First-principles data

* orthorhombic GeS in Pnma, No. 62: GLLB-SC calculated bandgap 1.85 eV [experimental value: band gap = 1.6 eV]
* Ge2 Si4 W3 in C2/m, No. 12, Al_Si center (next to 2 Ge, 3 Si and 5 W), 1 in 12: DFT-LDA average DOS within approximately ±0.4 eV of the Fermi level 0.211 states/eV per atom
* Mg1 N2 Zr1 in R3̄m, No. 166: rVV10 (remark: doubtful: it includes the strain energy of another functional's geometry) formation energy -1.48 eV/atom
* O1 S3 Zr2 in Pmc2₁, No. 26: SevenNet-l3i5 (machine-learned potential) formation energy -1.85 eV/atom